- RuSiAsP (Pnma): HSE06 bulk modulus in HSE06 163 GPa, shear modulus in HSE06 121 GPa, Young's modulus in HSE06 291 GPa
- (112)-oriented Zr30Ag5In12Ga surface (I422): r2SCAN work function 3.7 eV
- BeGa2Se4 (Pmn2_1): r2SCAN+rVV10 magnetic moment 0.0 μB/atom
- (311)-oriented TiSi2-type TiGe2 surface: PET-MAD, on structures that it relaxed and DFT didn't (remark: on (311), next to Ge and Ti) barrier to splitting gaseous H2 by a learned potential, which relaxed the structures 0.13 eV, barrier to splitting adsorbed H2 by a learned potential, which relaxed the structures 0.64 eV, transition-state energy for splitting H2 by a learned potential, which relaxed the structures 0.13 eV, energy of H2's fragments side by side by a learned potential, which relaxed the structures 0.07 eV
- TiMoN2 (P63/mmc), (10-12) surface: r2SCAN surface energy 1.8 J/m2
- Hf2Co3Al (R-3m): r2SCAN density 10.94 g/cm³, energy above competing phases 151 meV/atom, cohesive energy 5.44 eV/atom, states at Fermi level 0.71 per eV per atom
- ThSn2O4 (I4/mmm): r2SCAN bulk modulus 51 GPa
- Ca3EuCl4F4 (P4mm): HSE06 theoretical least direct gap 3.28 eV
- ScAl2Ge (I4/mmm): r2SCAN formation energy -0.4 eV/atom
- BaZn2As2 (P-3m1): r2SCAN magnetic moment 0.0 μB/atom
- Pb2Hf3O8 (C2/m): HSE06 theoretical least direct gap 4.72 eV
- ScNi4In (F-43m), (100) surface, no spin: r2SCAN surface energy 1.9 J/m2